formula & symmetry & case & theory & remark & lattice thermal conductivity at 300 K (1e17 defects/cm³) [W/(m K)] & lattice thermal conductivity at 300 K (1e18 defects/cm³) [W/(m K)] & lattice thermal conductivity at 300 K (1e19 defects/cm³) [W/(m K)] & lattice thermal conductivity at 300 K (1e20 defects/cm³) [W/(m K)] \\
\hline
4H-SiC & P63mc & Er on Si's site, 4H polytype, quasi-cubic (k) Si site, charge -1, no free-carrier scattering, averaged over directions & r2SCAN + T-matrix and Boltzmann transport & this method missed its lab check on dopants that give free carriers; the defect's scattering is probably a little low & 424 & 398 & 297 & 132 \\